hexagonal cobalt (P63/mmc, hexagonal), triangular 10-atom Co islands on the (0001) surface, unreconstructed, one layer high on the crystal's own sites, 6×6 cell, one bounded by A steps (square microfacets) and one by B steps (triangular microfacets) by DFT-PBEsol (remark: not checked against measurements; includes the corners and the periodic images) -> energy of the A-step island minus the B-step island's 508 meV, energy of the A-step island minus the B-step island's (per atomic spacing of perimeter) 37.8 meV